Computed values

* tetragonal Al3 Ni4 Zn1 (P4/mmm, No. 123), Cd_{Al} (site 1 of 2), on 1 of 12 sublattice sites: vdW-DF3-opt2 density of states within about 0.4 eV of the Fermi level 0.485 states/eV per atom